Calculated properties

compound & case & theory & remark & result \\
\hline
amorphous Si87Al13 oxynitride with 33% N & - & HSE06 & a learned potential made the glass & theoretical band gap (tail states included) 4.636 eV \\
a-Hf0.78Zr0.17Al0.05O1.05N0.62 & - & r2SCAN with HSE06's shift & a learned potential made the glass & theoretical Tauc bandgap E_g 3.547 eV; refractive index at 633 nm 2.407 \\
a-Si0.88C0.07H0.05 (density 2.243 g/cm³) & - & r2SCAN+rVV10 & a learned potential made the glass; this method failed its lab check; its conductivities tend to be low & Allen–Feldman (AF) thermal conductivity at T = 300 K 0.724 W/mK; thermal diffusivity at 300 K 0.433 mm²/s \\
amorphous Ti44Si33Ta23 oxide & - & r2SCAN+rVV10 & a learned potential made the glass & electronic dielectric constant 3.72; static permittivity ε_s 12.4 \\
a-Ge20Se80 & - & r2SCAN+rVV10 & a learned potential made the glass & material density 4.139 g/cc; tensile modulus 12.456 GPa; average coordination number 2.400; mean bond length 2.374 Å; formation energy relative to the pure elements -0.095 eV/atom \\
a-ZnO-GeO2-SnO2 (molar ratio 56:30:14) & - & r2SCAN+rVV10 & a learned potential made the glass & harmonic specific heat at 100 K 0.215 J/g·K; harmonic specific heat at 150 K 0.307 J/g·K; harmonic specific heat at 200 K 0.378 J/g·K; harmonic specific heat at 250 K 0.431 J/g·K; harmonic specific heat at 300 K 0.471 J/g·K; harmonic specific heat at 400 K 0.523 J/g·K \\
a-Se40.6Te37.4As22 & - & a learned potential & - & mass density ρ_m 4.900 g/cc; total atomic number density 30.644 atoms/nm³; average coordination number 2.292 \\
amorphous SiO2 & Ir on Si's site, mean over sites, Fermi level at the valence band's top, against fcc Ir and Si & r²SCAN & the same calculation in HSE06 failed its lab check; a learned potential made the glass & formation energy in charge state +1 8.33 eV; formation energy in charge state 0 9.47 eV; formation energy in charge state -1 13.09 eV; formation energy in charge state -2 18.49 eV \\
a-ZnO-SnO2-In2O3 (42.3 mol% SnO2 and 14.3 mol% In2O3, balance ZnO) & - & r2SCAN+rVV10 & a learned potential made the glass; this method failed its lab check; its conductivities tend to be low & AF thermal conductivity at 100 K 0.444 W/mK; AF thermal conductivity at 150 K 0.584 W/mK; AF thermal conductivity at 200 K 0.680 W/mK; AF thermal conductivity at 250 K 0.746 W/mK; AF thermal conductivity at 400 K 0.847 W/mK; AF thermal conductivity at 500 K 0.876 W/mK \\
a-HfO2-Al2O3 (molar ratio 87.6:12.4) & - & r2SCAN+rVV10 & a learned potential made the glass; this method failed its lab check; its conductivities tend to be low & Allen–Feldman (AF) thermal conductivity at T = 300 K 0.871 W/mK; thermal diffusivity at 300 K 0.339 mm²/s \\
amorphous C53B28Si19 at 2.455 g/cm³ & - & r2SCAN+rVV10 & a learned potential made the glass & electronic dielectric constant 10.0; static permittivity ε_s 13.2 \\
a-SiO2-SrO (molar ratio 89:11) & - & r2SCAN with HSE06's shift & a learned potential made the glass & theoretical Tauc bandgap E_g 7.076 eV; refractive index at 633 nm 1.501 \\